First-principles data

| Compound | Symmetry | Case | Method | Remark | Result |
|---|---|---|---|---|---|
| m-HfO2 | - | (C_O + N_O) complex, charge +2, spin 1/2, on the O site with 3 Hf at a mean 2.08 Å and the O site with 3 Hf at a mean 2.08 Å, about C1 symmetry, nucleus: N with 1 C at 1.24 Å and 3 Hf at 2.25 to 2.63 Å, part of the defect, 1.24 Å from the atom with the most spin | HSE06 | - | ¹⁴N Fermi contact hyperfine constant 0.54 MHz; axial part b of the ¹⁴N hyperfine interaction (A∥ = a_iso + 2b) 10.9 MHz; ¹⁴N nuclear quadrupole coupling constant 2.17 MHz; EFG asymmetry parameter η 0.68; atomic spin population (Voronoi partitioning) 0.217 electrons; s contribution to the site's PAW-sphere spin magnetisation 0.002 electrons |
| gallium nitride (GaN) | - | Ti_i defect, charge +3, spin 1/2, about Cs symmetry, nucleus: N with 1 Ti at 1.83 Å and 3 Ga at 1.98 to 2.05 Å, 1.83 Å from the atom with the most spin | r2SCAN on HSE06 geometries | in a test radical the isotropic part was over 25% off the all-electron value | ¹⁴N Fermi contact hyperfine constant -5.13 MHz; axial part b of the ¹⁴N hyperfine interaction (A∥ = a_iso + 2b) 0.69 MHz |
| β-Si3N4 | P63/m | Fe_Si defect, charge 0, spin 2, about Cs symmetry, nucleus: N with 2 Si at 1.73 Å and 1 Fe at 1.83 Å, 1.83 Å from the atom with the most spin | r2SCAN on HSE06 geometries | the ground state is unsure; in a test radical the isotropic part was over 25% off the all-electron value | ¹⁴N Fermi contact hyperfine constant 5.16 MHz; axial part b of the ¹⁴N hyperfine interaction (A∥ = a_iso + 2b) 1.90 MHz |
| aluminum nitride (AlN) | - | Ge_N defect, charge +2, spin 3/2, about C3v symmetry, nucleus: N with 4 Al at 1.86 to 1.90 Å, 2.96 Å from the atom with the most spin, mean of 3 alike | HSE06 | - | ¹⁴N Fermi contact hyperfine constant 5.80 MHz; axial part b of the ¹⁴N hyperfine interaction (A∥ = a_iso + 2b) 1.76 MHz; ¹⁴N nuclear quadrupole coupling constant -0.25 MHz; EFG asymmetry parameter η 0.74; atomic spin population (Voronoi partitioning) 0.101 electrons; s contribution to the site's PAW-sphere spin magnetisation 0.007 electrons |
| sinoite (Si2N2O) | - | Fe_Si defect, charge 0, spin 2, about C1 symmetry, nucleus: N with 2 Si at 1.73 Å and 1 Fe at 1.81 Å, 1.81 Å from the atom with the most spin | HSE06 | - | ¹⁴N Fermi contact hyperfine constant 2.28 MHz; axial part b of the ¹⁴N hyperfine interaction (A∥ = a_iso + 2b) -3.07 MHz; atomic spin population (Voronoi partitioning) -0.048 electrons; s contribution to the site's PAW-sphere spin magnetisation 0.001 electrons; p-projected spin magnetization within the atom's PAW sphere -0.051 electrons |
| 4H-SiC | - | (H_i + N_i) complex, 4H polytype, charge +1, spin 1/2, about Cs symmetry, nucleus: N with 1 C at 1.35 Å and 2 Si at 1.75 to 1.77 Å, part of the defect and with the most spin | HSE06 | - | ¹⁴N Fermi contact hyperfine constant 19.0 MHz; axial part b of the ¹⁴N hyperfine interaction (A∥ = a_iso + 2b) 25.2 MHz; ¹⁴N nuclear quadrupole coupling constant -1.36 MHz; EFG asymmetry parameter η 0.60; atomic spin population (Voronoi partitioning) 0.466 electrons; s contribution to the site's PAW-sphere spin magnetisation 0.013 electrons |
| alpha-quartz SiO2 | - | (Mg_Si + N_O) complex, charge +2, spin 1/2, about C1 symmetry, nucleus: N with 2 O at 1.31 to 1.47 Å, part of the defect and with the most spin | PBEsol on HSE06 geometries | - | ¹⁴N Fermi contact hyperfine constant 22.5 MHz; axial part b of the ¹⁴N hyperfine interaction (A∥ = a_iso + 2b) 42.8 MHz; ¹⁴N nuclear quadrupole coupling constant 5.33 MHz; atomic spin population (Voronoi partitioning) 0.722 electrons |
| h-BN | P63/mmc | interstitial H next to interstitial H, at the measured lattice, charge -1, spin 1/2, about C2h symmetry, nucleus: N with 3 B at 1.44 to 1.46 Å, 3.15 Å from the atom with the most spin, mean of 4 alike | DD-PBE0 on HSE06 geometries | this charge is never the stable one | ¹⁴N Fermi contact hyperfine constant 0.09 MHz; axial part b of the ¹⁴N hyperfine interaction (A∥ = a_iso + 2b) 0.27 MHz; ¹⁴N nuclear quadrupole coupling constant -0.19 MHz; atomic spin population (Voronoi partitioning) 0.004 electrons |
| α-Al2O3 | - | (C_Al + N_O) complex, charge -1, spin 1/2, about C1 symmetry, nucleus: N with 1 C at 1.38 Å and 3 Al at 1.90 to 2.01 Å, part of the defect, 1.38 Å from the atom with the most spin | PBEsol on HSE06 geometries | this charge is never the stable one | ¹⁴N Fermi contact hyperfine constant -1.01 MHz; axial part b of the ¹⁴N hyperfine interaction (A∥ = a_iso + 2b) 5.86 MHz; ¹⁴N nuclear quadrupole coupling constant 3.04 MHz; atomic spin population (Voronoi partitioning) 0.107 electrons |
| rutile GeO2 | - | (N_O + V_O) complex, charge +2, spin 1/2, about C2v symmetry, nucleus: N with 3 Ge at 1.86 to 2.11 Å, part of the defect and with the most spin | HSE06 | - | ¹⁴N Fermi contact hyperfine constant 36.9 MHz; axial part b of the ¹⁴N hyperfine interaction (A∥ = a_iso + 2b) 43.1 MHz; ¹⁴N nuclear quadrupole coupling constant 2.85 MHz; EFG asymmetry parameter η 0.03; atomic spin population (Voronoi partitioning) 0.894 electrons; s contribution to the site's PAW-sphere spin magnetisation 0.025 electrons |